Simulation summary

- Lu4O4HF3 (space group Pm): OFR2 (remark: doubtful: it includes the strain energy of another functional's geometry) mixing energy relative to LuOH and LuOF in the R-3m structure 6.936 meV atom⁻¹